DD-PBE0 on HSE06 geometries predicts that a complex of a Sc-on-Hf substitution and a W-on-Hf substitution in monoclinic HfO2 (P21/c) (charge -1, spin 1, about C1 symmetry, nucleus: Hf with 7 O at 2.05 to 2.25 Å, 3.41 Å from the atom with the most spin) has a net unpaired spin inside the atomic Voronoi polyhedron of 0.005 electrons.
r2SCAN on HSE06 geometries predicts that a complex of substitutional Au and Mn at an interstitial site in Si (charge +1, spin 3/2, about C3v symmetry, nucleus: Si with 4 Si at 2.34 to 2.42 Å and 1 Mn at 2.51 Å, 2.51 Å from the atom with the most spin, mean of 3 alike) (remark: may be spin-contaminated; sensitive to the k-mesh) has a net unpaired spin inside the atomic Voronoi polyhedron of 0.059 electrons.
DFT-HSE06 gives a complex of a Sc-on-Si substitution and a vanadium-on-Si substitution in 4H-SiC (P63mc) (4H polytype, charge +1, spin 1/2, on the quasi-cubic site of Si and the quasi-cubic site of Si, about C1 symmetry, nucleus: Sc with 5 C at 2.08 to 2.94 Å, part of the defect, 2.17 Å from the atom with the most spin) a net unpaired spin inside the atomic Voronoi polyhedron of 0.102 electrons, a local s-channel spin population (PAW-sphere projection) of 0.007 electrons, a p-orbital spin population in the atom's PAW sphere of 0.029 electrons and an integrated d spin density inside the atomic PAW sphere of 0.097 electrons.